Calculated properties

formula	space group	system	functional	result
calcium zirconium tin nitride Ca2ZrSnN4	P2/m	-	PBEsol	heat of formation -1.10 eV per atom
Mg3BN3	P4/mmm	(110) surface, 8.7 Å film	TPSS	CBM depth below vacuum 3.05 eV
AgAlGeSe4	I-4	chlorine dopant on a selenium site, 1 out of 20	MACE-MPA-0 (machine-learned potential)	substitutional energy -0.48 eV
Cs2GeCl5Br	I4mm	(100) slab, 3.7 Å thick	PBEsol	ionization potential 6.54 eV
ReO3-type WO3	-	gold dopant on a tungsten site, 1 out of 8	r2SCAN	lattice parameter along the a axis 3.799 Å; average of the 6 shortest interatomic distances from the doping site 1.944 Å; atomic volume change ΔΩ/Ω_0 0.235 %
ZnFePO5	P-1	neutral oxygen vacancy (site 4 of 5), 32-atom host supercell, chemical potentials taken from the elemental phases	r2SCAN	E_form 4.44 eV
SrScIn intermetallic	P4/nmm	(100) slab, 9.8 Å thick	r2SCAN	ionization potential 3.17 eV
MgPb2SSe2	P3m1	(11-20) slab, 6.1 Å thick	sX-LDA	CBM depth below vacuum 4.00 eV